{"compound": "a-In-Ga-O (cation ratio In:Ga = 1:2)", "system": "Ga atom (bonded to 4 O; 2.41 Å from the defect) at an O vacancy (charge +2; the missing O was bonded to 1 In and 2 Ga; nearest metals Ga at 2.4 Å, In at 2.5 Å, Ga at 2.5 Å, In at 3.1 Å and Ga at 3.6 Å)", "method": "DFT-r2SCAN", "remark": "not checked against measurements; a learned potential made the glass; includes a lasting rearrangement of the glass; without the cell's charged background, about 0.2 eV higher per unit of positive charge; with the core hole its sign may differ", "initial-state Ga 1s core-level shift (CLS) from the mean Ga binding energy in the defect-free film [eV]": 0.20, "initial-state chemical shift of the Ga 1s XPS binding energy from the same atom's defect-free value [eV]": 0.31}
{"compound": "a-Ga-Zn-O (cation ratio Ga:Zn = 1:1)", "system": "Ga atom (bonded to 4 O; 2.93 Å from the defect) at an O vacancy holding two H (charge +2; as one H on metal and a hydroxyl; the missing O was bonded to 2 Ga and 1 Zn; nearest metals Ga at 1.7 Å, Ga at 1.9 Å, Zn at 2.3 Å, Zn at 2.7 Å and Ga at 3.4 Å)", "method": "DFT-r2SCAN", "remark": "not checked against measurements; a learned potential made the glass; without the cell's charged background, about 0.2 eV higher per unit of positive charge; with the core hole its sign may differ", "initial-state Ga 1s core-level shift (CLS) from the mean Ga binding energy in the defect-free film [eV]": -0.06, "initial-state chemical shift of the Ga 1s XPS binding energy from the same atom's defect-free value [eV]": 0.04}
{"compound": "amorphous form of Ga2O3", "system": "Ga atom (bonded to 4 O; to 5 O without the defect; 2.36 Å from the defect) at an O vacancy (charge +2; the missing O was bonded to 3 Ga; nearest metals Ga at 2.4 Å, Ga at 2.7 Å, Ga at 2.8 Å, Ga at 3.0 Å and Ga at 3.0 Å)", "method": "DFT-r2SCAN", "remark": "not checked against measurements; a learned potential made the glass; without the cell's charged background, about 0.2 eV higher per unit of positive charge; with the core hole its sign may differ", "initial-state Ga 1s core-level shift (CLS) from the mean Ga binding energy in the defect-free film [eV]": 0.01, "initial-state chemical shift of the Ga 1s XPS binding energy from the same atom's defect-free value [eV]": 0.12}
{"compound": "a-InGaZnO4 (low density, 4.75 g/cc)", "system": "Ga atom (bonded to 4 O; 3.76 Å from the defect) at two interstitial H from a split H2 (charge 0; as one H on metal and a hydroxyl; the metals nearest to either H are Zn at 1.9 Å, In at 1.9 Å, Ga at 2.4 Å, In at 2.5 Å and Zn at 3.2 Å)", "method": "DFT-r2SCAN", "remark": "not checked against measurements; a learned potential made the glass; with the core hole its sign may differ", "initial-state Ga 1s core-level shift (CLS) from the mean Ga binding energy in the defect-free film [eV]": 0.36, "initial-state chemical shift of the Ga 1s XPS binding energy from the same atom's defect-free value [eV]": 0.30}
{"compound": "a-In-Ga-O (cation ratio In:Ga = 1:5)", "system": "Ga atom (bonded to 4 O; 3.85 Å from the defect) at an O vacancy (charge 0; the missing O was bonded to 1 In and 2 Ga; nearest metals Ga at 1.3 Å, Ga at 1.8 Å, In at 2.4 Å, Ga at 3.3 Å and Ga at 3.6 Å)", "method": "DFT-r2SCAN", "remark": "not checked against measurements; a learned potential made the glass; with the core hole its sign may differ", "initial-state Ga 1s core-level shift (CLS) from the mean Ga binding energy in the defect-free film [eV]": -0.13, "initial-state chemical shift of the Ga 1s XPS binding energy from the same atom's defect-free value [eV]": -0.01}
{"compound": "a-Ga-Zn-O (cation ratio Ga:Zn = 5:1)", "system": "Ga atom (bonded to 4 O; 3.24 Å from the defect) at interstitial H (charge -1; as H on metal; nearest metals Ga at 1.5 Å, Ga at 2.7 Å, Ga at 2.8 Å, Ga at 3.2 Å and Zn at 3.4 Å)", "method": "DFT-r2SCAN", "remark": "not checked against measurements; a learned potential made the glass; usually not the lowest form at this charge; without the cell's charged background, about 0.2 eV higher per unit of positive charge; with the core hole its sign may differ", "initial-state Ga 1s core-level shift (CLS) from the mean Ga binding energy in the defect-free film [eV]": -0.09, "initial-state chemical shift of the Ga 1s XPS binding energy from the same atom's defect-free value [eV]": 0.09}
{"compound": "amorphous mixed oxide of indium, gallium and zinc in the atomic proportions 2:3:1", "system": "Ga atom (with a share of the trapped electrons; neighbours O at 1.89, 1.91 and 2.01 Å; nearest metal Ga at 2.60 Å; 1.58 Å from the defect) at an O vacancy with one H 2.1 Å away (charge -1; as H on metal; the missing O was bonded to 1 In and 2 Ga; the metals nearest to the vacant site are Ga at 1.6 Å, Ga at 1.6 Å, In at 2.3 Å, Ga at 3.5 Å and Ga at 3.8 Å)", "method": "DFT-r2SCAN", "remark": "not checked against measurements; a learned potential made the glass; metals trap two of the electrons, and in HSE06 such forms are almost never as stable as charge +1; without the cell's charged background, about 0.2 eV higher per unit of positive charge; with the core hole its sign may differ", "initial-state Ga 1s core-level shift (CLS) from the mean Ga binding energy in the defect-free film [eV]": 0.49, "initial-state chemical shift of the Ga 1s XPS binding energy from the same atom's defect-free value [eV]": 0.05}
{"compound": "a-Ga-Zn-O (cation ratio Ga:Zn = 2:1)", "system": "Ga atom (bonded to 4 O; 1.96 Å from the defect) at an O vacancy with one H 3.4 Å away (charge +1; as H on metal; the missing O was bonded to 2 Ga and 1 Zn; the metals nearest to the vacant site are Ga at 1.7 Å, Ga at 2.0 Å, Zn at 2.1 Å, Ga at 3.3 Å and Zn at 3.4 Å)", "method": "DFT-r2SCAN", "remark": "not checked against measurements; a learned potential made the glass; without the cell's charged background, about 0.2 eV higher per unit of positive charge; with the core hole its sign may differ", "initial-state Ga 1s core-level shift (CLS) from the mean Ga binding energy in the defect-free film [eV]": 0.50, "initial-state chemical shift of the Ga 1s XPS binding energy from the same atom's defect-free value [eV]": 0.37}
{"compound": "amorphous mixed oxide of indium, gallium and zinc in the atomic proportions 3:2:1", "system": "Ga atom (bonded to 5 O; 3.95 Å from the defect) at an O vacancy holding one H (charge -1; as H on metal; the missing O was bonded to 2 In and 1 Ga; nearest metals Ga at 1.7 Å, In at 1.8 Å, In at 2.2 Å, Ga at 3.1 Å and Ga at 3.4 Å)", "method": "DFT-r2SCAN", "remark": "not checked against measurements; a learned potential made the glass; it may ionize in a larger cell; metals trap two of the electrons, and in HSE06 such forms are almost never as stable as charge +1; without the cell's charged background, about 0.2 eV higher per unit of positive charge; with the core hole its sign may differ", "initial-state Ga 1s core-level shift (CLS) from the mean Ga binding energy in the defect-free film [eV]": -0.22, "initial-state chemical shift of the Ga 1s XPS binding energy from the same atom's defect-free value [eV]": -0.10}